{"compound": "ScNbC2", "space_group": "R-3m", "system": "(11-20) surface plane, 4.8 Å film", "method": "GGA-PBE", "γ_surf [J/m^2]": 3.1}
{"compound": "YTe3", "space_group": "Cmcm", "system": "ultrathin sheet, 1 layer", "method": "vdW-DF-cx", "vacuum work function [eV]": 5.0}
{"compound": "Ra", "system": "slab cut parallel to the (110) plane, about 11 Å thick, with Hf for the outermost Ra", "method": "LDA", "theoretical VBM–CBM gap [eV]": 0.0}
{"compound": "MoS2", "system": "neutral sulfur-site vacancy (V_S) in a sheet, 36-atom cell", "method": "GGA-PBE", "valence band maximum below the vacuum level [eV]": 5.8}
{"compound": "ordered Ta0.5Nb0.5S2", "space_group": "P2/m", "method": "optB88-vdW", "remark": "doubtful: it includes the strain energy of another functional's geometry", "heat of formation [eV per atom]": -1.3}
{"compound": "Al3As2Sb", "space_group": "P3m1", "system": "(11-20) surface plane, 8.3 Å film", "method": "GGA-PBE", "CBM depth below vacuum [eV]": 4.0}
{"compound": "Al3PSbAs", "space_group": "Cm", "method": "PET-OMAD-S (machine-learned potential)", "polycrystalline longitudinal elastic wave velocity vl [km s⁻¹]": 5.533, "polycrystalline shear wave velocity [km s⁻¹]": 3.061, "Debye temperature derived from elastic moduli [K]": 352.6}
{"compound": "Y2Sc3N5", "space_group": "C2/m", "system": "neutral scandium-site vacancy (V_Sc) (site 1 of 2), 30-atom cell, from the pure elements", "method": "MACE-MPA-0 (machine-learned potential)", "energy of formation [eV]": 7.7}
{"compound": "Hf2Sn2Te3SSe4", "space_group": "P1", "method": "PBE0", "theoretical VBM–CBM gap [eV]": 1.9}
{"compound": "Li2TaNbO6", "space_group": "R3", "method": "PBE+SOC", "theoretical VBM–CBM gap [eV]": 3.4}
{"compound": "c-BN", "system": "(110) surface plane, 6.4 Å film", "method": "PW91", "remark": "doubtful: it includes the strain energy of another functional's geometry", "γ_surf [J/m^2]": 2.8}
{"compound": "ordered SnS1.5Se0.5", "space_group": "P3m1", "system": "bismuth incorporated on the sulfur sublattice (Bi_S) (site 2 of 6), 5.56% Bi", "method": "PBE+D3(BJ)", "total spin moment per cell [μ_B]": 1.096, "largest local magnetic moment (spin contribution) [μ_B]": 0.171}